DFT results

With DFT (r2SCAN), we obtain for a Zn atom (bonded to 4 O; 2.70 Å from the defect) at an O vacancy holding two H (charge +2; as one H on metal and a hydroxyl; the missing O was bonded to 2 In and 1 Ga; nearest metals Ga at 1.8 Å, In at 2.4 Å, Zn at 2.9 Å, In at 3.0 Å and In at 3.7 Å) in amorphous InGaZnO4 (cooled at 270 K/ps) (remark: not checked against measurements; a learned potential made the glass; without the cell's charged background, about 0.2 eV higher per unit of positive charge; with the core hole its sign may differ) a Zn 1s BE shift (initial state only) vs. mean Zn BE of the defect-free film of 0.01 eV and a Zn 1s binding energy shift in the initial-state approximation, relative to the same atom without the defect of 0.28 eV.